formula & space group & case & method & density of electronic states g(E) within roughly 0.4 eV on either side of the Fermi level [states/eV per atom] \\
\hline
CuMoSe$_4$ & P$\bar{1}$ & ordered P$\bar{1}$ structure with 0% unlike-atom pairs & optPBE-vdW & 0.536 \\
Ca$_3$PtPd$_8$ & R$\bar{3}$m & - & HSE06 & 0.460 \\